Simulation summary

According to r²SCAN+SOC, the Bi2CuO4(100) surface [No. 139] (thickness t = 9.8 Å) has a mean density of states in a window of roughly ±0.2 eV centred on EF of 0.158 states/eV per atom.

At the DFT-PBEsol level, the N3Ti4(100) surface [No. 139] (thickness t = 6.3 Å) shows a mean density of states in a window of roughly ±0.2 eV centred on EF of 0.604 states/eV per atom.

At the DFT-r2SCAN level, the (100) surface of Nb2WTiO8 [Cmmm] (10.2 Å film) shows a mean density of states in a window of roughly ±0.2 eV centred on EF of 0.369 states/eV per atom.

At the DFT-r2SCAN level, Ag2CuSn [No. 59] shows a mean density of states in a window of roughly ±0.2 eV centred on EF of 0.275 states/eV per atom.

According to DFT-PBEsol, the GaLa4Zn3(11-20) surface [No. 166] (thickness t = 10.4 Å) has a mean density of states in a window of roughly ±0.2 eV centred on EF of 0.896 states/eV per atom.

According to DFT-HSE06, the (001) surface of LaYGe3 [Cmcm] (4.0 Å film) has a mean density of states in a window of roughly ±0.2 eV centred on EF of 0.550 states/eV per atom.

At the DFT-r2SCAN level, the Co3Si(111) surface [No. 221] (thickness t = 11.9 Å) shows a mean density of states in a window of roughly ±0.2 eV centred on EF of 0.809 states/eV per atom, a spin polarization ratio near the Fermi energy of -51.44 % and a maximum spin magnetic moment on a single atom of 1.791 μ_B.

At the DFT-HSE06 level, CoSnTi [No. 194] shows a mean density of states in a window of roughly ±0.2 eV centred on EF of 0.601 states/eV per atom.

According to r²SCAN+rVV10, the Hf2PSe(11-20) surface [No. 160] (thickness t = 3.6 Å) (remark: doubtful) has a mean density of states in a window of roughly ±0.2 eV centred on EF of 0.381 states/eV per atom.

At the DFT-HSE06 level, a (0001)-oriented film of Fe6Ge4Mg (approximately 13 Å thick, indexed in the ordered unit cell, with Pb on the outermost Ge sites) shows a mean density of states in a window of roughly ±0.2 eV centred on EF of 0.321 states/eV per atom, a spin polarization ratio near the Fermi energy of 7.33 % and a maximum spin magnetic moment on a single atom of 2.975 μ_B.

At the EV93 level, a (100)-oriented film of PScSr (approximately 10 Å thick, indexed in the ordered unit cell, with Y on the outermost Sc sites) shows a mean density of states in a window of roughly ±0.2 eV centred on EF of 0.752 states/eV per atom.

According to MS1, P4V [No. 15] has a mean density of states in a window of roughly ±0.2 eV centred on EF of 0.463 states/eV per atom.

According to TM, a two-dimensional crystal of NbS4Se2Sn2 [No. 12] (3L) has a mean density of states in a window of roughly ±0.2 eV centred on EF of 0.236 states/eV per atom.

According to DFT-r2SCAN, the α-IrV(100) surface (thickness t = 5.8 Å) has a mean density of states in a window of roughly ±0.2 eV centred on EF of 0.994 states/eV per atom.

At the r²SCAN+rVV10 level, the CuNiZr2(010) surface [No. 11] (thickness t = 4.1 Å) shows a mean density of states in a window of roughly ±0.2 eV centred on EF of 0.695 states/eV per atom.

According to DFT-PBEsol, the ordered Zr0.25Ti0.75N(100) surface [No. 139] (thickness t = 10.8 Å) has a mean density of states in a window of roughly ±0.2 eV centred on EF of 0.412 states/eV per atom.

At the DFT-PBEsol level, the GeY(100) surface [No. 62] (thickness t = 11.8 Å) shows a mean density of states in a window of roughly ±0.2 eV centred on EF of 0.681 states/eV per atom.

According to DFT-HSE06, the CrMo2W(110) surface [No. 123] (thickness t = 8.7 Å) has a mean density of states in a window of roughly ±0.2 eV centred on EF of 0.648 states/eV per atom.

According to DFT-HSE06, the AgCu3Ni2Sn2(11-20) surface [No. 166] (thickness t = 6.4 Å) (remark: doubtful) has a mean density of states in a window of roughly ±0.2 eV centred on EF of 0.285 states/eV per atom.

At the DFT-PBEsol level, the ordered W0.5Mo0.5Si0.5Ge1.5(010) surface [No. 8] (thickness t = 4.9 Å) shows a mean density of states in a window of roughly ±0.2 eV centred on EF of 0.482 states/eV per atom.

At the SOGGA level, the AlCu6Y2(10-10) surface [No. 164] (thickness t = 13.9 Å) (remark: doubtful) shows a mean density of states in a window of roughly ±0.2 eV centred on EF of 0.606 states/eV per atom.

According to DFT-HSE06, the As2NiSr(100) surface [No. 63] (thickness t = 8.7 Å) has a mean density of states in a window of roughly ±0.2 eV centred on EF of 0.326 states/eV per atom.

At the DFT-PBEsol level, the Sc8Y(110) surface [No. 139] (thickness t = 20.7 Å) shows a mean density of states in a window of roughly ±0.2 eV centred on EF of 2.113 states/eV per atom.

At the HISS level, the Co3Fe2Pd3(11-20) surface [No. 156] (thickness t = 5.3 Å) shows a mean density of states in a window of roughly ±0.2 eV centred on EF of 0.178 states/eV per atom, a spin polarization ratio near the Fermi energy of 39.01 % and a maximum spin magnetic moment on a single atom of 3.453 μ_B.

At the DFT-r2SCAN level, the Ca5Mg4Y(101) surface [No. 123] (thickness t = 7.6 Å) shows a mean density of states in a window of roughly ±0.2 eV centred on EF of 1.162 states/eV per atom.

According to DFT-PBEsol, the Ba3CaSr2(100) surface [No. 65] (thickness t = 9.9 Å) (remark: doubtful) has a mean density of states in a window of roughly ±0.2 eV centred on EF of 1.399 states/eV per atom.

According to HSE12s, AgPd2W [No. 123] has a mean density of states in a window of roughly ±0.2 eV centred on EF of 0.409 states/eV per atom and an avg. Fermi velocity vF of 7.126 10⁵ m/s.

According to HISS, Au5LaY4 [No. 123] has a mean density of states in a window of roughly ±0.2 eV centred on EF of 0.491 states/eV per atom.

According to DFT-r2SCAN, a two-dimensional crystal of PtS2Se2Ta [No. 8] (2L) has a mean density of states in a window of roughly ±0.2 eV centred on EF of 0.591 states/eV per atom.

According to DFT-PBEsol, the (100) surface of U2Ni2Sn [P4/mbm] (6.7 Å film) has a mean density of states in a window of roughly ±0.2 eV centred on EF of 2.112 states/eV per atom, a spin polarization ratio near the Fermi energy of 42.78 % and a maximum spin magnetic moment on a single atom of 1.121 μ_B.

At the DFT-r2SCAN level, a (111)-oriented film of NNi6Zn2 (approximately 12 Å thick, indexed in the ordered unit cell, with Cu on the outermost Ni sites) shows a mean density of states in a window of roughly ±0.2 eV centred on EF of 0.551 states/eV per atom.

At the GAM level, the Co2Fe3Ni3(110) surface [No. 99] (thickness t = 8.6 Å) shows a mean density of states in a window of roughly ±0.2 eV centred on EF of 1.062 states/eV per atom, a spin polarization ratio near the Fermi energy of -71.76 % and a maximum spin magnetic moment on a single atom of 3.112 μ_B.